First-principles data

GGA-PBEsol gives the (1 0 0) facet of Ag2 Co1 Sn1 (P4/nmm, no. 129) (slab thickness = 8.2 Å) an average nearest-neighbor distance of 2.637 angstrom, a distance between the top and bottom atomic planes of the slab of 6.344 angstrom and a minimum atomic pair distance r_min of 2.493 angstrom.
GGA-PBEsol gives a (0001) film of Sb (about 15 Å thick, with Ge for the outermost Sb) an average nearest-neighbor distance of 2.842 angstrom, a thickness excluding van der Waals radii of 12.42 angstrom and a nearest-neighbor distance between a substituted site and the rest of the film of 2.753 angstrom.
GGA-PBEsol gives the (11-20) surface of WC-type NbN (P-6m2) (5.9 Å film) an average nearest-neighbor distance of 2.102 angstrom, a distance between the top and bottom atomic planes of the slab of 4.199 angstrom and a minimum atomic pair distance r_min of 2.042 angstrom.
r²SCAN gives the (0 0 1) facet of Hf1 Pd1 Si1 (Pnma, no. 62) (slab thickness = 15.0 Å) an average nearest-neighbor distance of 2.557 angstrom, a distance between the top and bottom atomic planes of the slab of 13.68 angstrom and a minimum atomic pair distance r_min of 2.447 angstrom.
DFT-LDA predicts that a sheet of Al3BN4 has an average nearest-neighbor distance of 1.610 angstrom, a thickness excluding van der Waals radii of 0.000 angstrom, a lattice parameter a of 5.903 angstrom, an average distance from B to its 3 nearest neighbors of 1.506 angstrom and an average distance from Al to its 3 nearest neighbors of 1.776 angstrom.
GGA-PBE predicts that the (1 1 0) facet of F2 La1 N2 Ta1 (Cmc2_1, no. 36) (slab thickness = 7.5 Å) has an average nearest-neighbor distance of 2.003 angstrom, a distance between the top and bottom atomic planes of the slab of 6.989 angstrom and a minimum atomic pair distance r_min of 1.828 angstrom.
r²SCAN gives the (11-20) facet of Cd1 Hg1 Te2 (R3m, no. 160) (slab thickness = 9.4 Å) an average nearest-neighbor distance of 2.784 angstrom, a distance between the top and bottom atomic planes of the slab of 7.535 angstrom and a minimum atomic pair distance r_min of 2.775 angstrom.
GGA-PBEsol predicts that the (11-20) facet of Al1 Ga1 N2 (P3m1, no. 156) (slab thickness = 4.7 Å) has an average nearest-neighbor distance of 1.843 angstrom, a distance between the top and bottom atomic planes of the slab of 3.239 angstrom and a minimum atomic pair distance r_min of 1.802 angstrom.